Simulation summary

| Formula | System | Method | Remark | Saturated surface coverage, with filling stopped when sites run out or the energy gain per further molecule is more than 0.5 eV below that of the first [molecules per nm²] |
|---|---|---|---|---|
| amorphous SiO2 with 4.1 OH per nm² | inhibitor layer of benzaldehyde (bound by benzaldehyde + H* → C7H7O*), 1.45 nm² cell | HSE06-D3(BJ)//r²SCAN+rVV10 | r2SCAN+rVV10 missed its lab check on layers' densities and losses; one patch of a glass that a learned potential made; the slab has a lower form; this layer may not form | 1.4 |